Relaxed structures from a DFT study of F on O's site next to N on O's site in ZrO2 (P21/c); on the O site with 3 Zr at a mean 2.09 Å and the O site with 3 Zr at a mean 2.09 Å

They can include metastable forms, forms that only their symmetry keeps from distorting, and reference structures, such as a clean host or a free molecule. Many lattices were held, and may come from another functional. Learned potentials proposed many of the starting structures, and made any amorphous part.

A supercell with the defect (1 F, 1 N, 94 O and 48 Zr atoms, charge +1, net moment 1 μB), relaxed in HSE06:
144
Lattice="-4.2917 -10.4497 -5.2508 4.2917 -10.4497 5.2508 -11.1685 5.2249 5.2802" pbc="T T T"
Zr -3.369 -10.206 -3.728
O -4.947 -9.113 -2.756
O -4.468 -11.787 -2.484
O -4.502 -6.57 -2.497
O -2.608 -14.786 -1.821
O -7.768 -9.571 -1.837
O -2.614 -9.544 -1.839
O -2.629 -4.29 -1.806
Zr -6.057 -10.674 -1.519
Zr -6.097 -5.483 -1.522
Zr -3.802 -13.292 -1.07
Zr -8.98 -8.074 -1.092
Zr -3.816 -8.059 -1.094
O -2.097 -17.399 -0.796
O -7.248 -12.172 -0.792
O -2.099 -12.163 -0.786
O -7.272 -6.965 -0.781
O -12.421 -6.933 -0.769
O -2.11 -6.929 -0.784
O -0.202 -19.59 -0.136
O -5.381 -14.417 -0.106
O -0.226 -14.398 -0.12
O -10.546 -9.179 -0.105
O -5.381 -9.192 -0.121
O -0.227 -9.172 -0.122
O -10.539 -3.952 -0.102
O -5.431 -3.98 -0.124
O -0.255 -3.927 -0.112
O -4.924 -11.725 0.135
O -10.085 -6.497 0.14
O -4.944 -6.515 0.135
O -3.049 -13.962 0.807
O -8.209 -8.75 0.798
O -3.049 -8.731 0.798
O -13.344 -3.493 0.823
O -8.213 -3.506 0.812
N -3.021 -3.487 0.775
Zr -1.338 -18.063 1.1
Zr -6.49 -12.838 1.115
Zr -1.34 -12.835 1.093
Zr -11.648 -7.614 1.125
Zr -6.508 -7.633 1.118
Zr -1.338 -7.615 1.104
Zr -11.633 -2.38 1.136
Zr -6.51 -2.391 1.123
Zr -1.235 -2.405 1.178
Zr -4.259 -15.459 1.537
Zr 0.908 -15.452 1.526
Zr -9.4 -10.232 1.547
Zr -4.245 -10.231 1.531
Zr 0.91 -10.23 1.524
Zr -9.402 -5.007 1.544
Zr 0.924 -5.015 1.536
Zr -4.235 0.206 1.53
Zr -4.281 -5.049 1.551
O -2.549 -16.584 1.838
O -2.532 -11.342 1.837
O -7.693 -6.127 1.849
O -2.536 -6.112 1.835
O -2.516 -0.931 1.797
O -7.69 -11.352 1.856
O -12.848 -6.117 1.857
O -7.693 -0.895 1.853
O -0.688 -14.35 2.506
O -5.82 -14.332 2.519
O -10.967 -9.109 2.527
O -5.812 -9.116 2.515
O -0.643 -9.109 2.511
O -10.963 -3.878 2.53
O -5.816 -3.886 2.512
O -0.631 -3.874 2.535
O -5.807 1.333 2.515
O -0.207 -11.801 2.744
O -5.363 -17.025 2.763
O -10.507 -11.799 2.768
O -5.354 -11.794 2.764
O -10.517 -6.568 2.771
O -5.373 -6.586 2.772
O -0.207 -6.567 2.754
O -10.517 -1.337 2.78
O -5.358 -1.347 2.756
O -8.638 -14.774 3.435
O -3.498 -14.793 3.43
O -3.48 -9.556 3.428
O 1.687 -9.575 3.435
O -8.631 -9.548 3.436
O -3.5 -4.353 3.446
O -8.637 -4.328 3.44
O -8.637 0.9 3.444
Zr -6.922 -15.892 3.747
Zr -6.915 -10.662 3.741
Zr -1.778 -10.668 3.729
Zr -1.779 -5.455 3.742
Zr -6.931 -5.447 3.748
Zr -6.921 -0.22 3.741
Zr -12.068 -10.669 3.758
Zr -12.074 -5.441 3.752
Zr -12.082 -0.215 3.763
Zr 0.345 -13.339 4.125
Zr -9.794 -13.253 4.179
Zr -4.68 -13.285 4.165
Zr -9.83 -8.058 4.176
Zr -4.678 -8.064 4.169
Zr 0.479 -8.061 4.161
Zr -9.832 -2.834 4.176
Zr -4.673 -2.836 4.159
Zr -9.824 2.395 4.167
F 2.173 -12.133 4.378
O -2.956 -12.173 4.469
O -8.109 -12.147 4.497
O -2.961 -6.953 4.468
O -8.124 -6.936 4.49
O -8.121 -1.713 4.481
O -1.083 -9.202 5.141
O -6.241 -3.954 5.146
O -6.244 -9.177 5.151
O -0.613 -11.756 5.378
O -10.935 -11.702 5.405
O -5.781 -11.715 5.398
O -10.937 -6.485 5.402
O -5.785 -6.494 5.39
O -0.633 -6.51 5.383
O -10.943 -1.254 5.404
O -5.787 -1.266 5.385
O -11.004 3.992 5.361
O 1.25 -8.745 6.046
O -9.067 -8.732 6.076
O -3.912 -8.736 6.063
O -9.062 -3.509 6.075
O -3.91 -3.501 6.056
O -9.09 1.734 6.074
Zr -7.353 -7.614 6.372
Zr -2.196 -7.628 6.366
Zr -7.352 -2.382 6.356
Zr -5.111 -10.224 6.8
Zr -5.078 -5.009 6.775
O -8.555 -11.334 7.128
O -8.541 -6.119 7.129
O -3.386 -6.119 7.093
O -8.541 -0.891 7.106
O -6.677 -9.098 7.786
O -6.673 -3.888 7.773
O -6.203 -6.557 8.011
Zr -7.698 -5.329 8.937
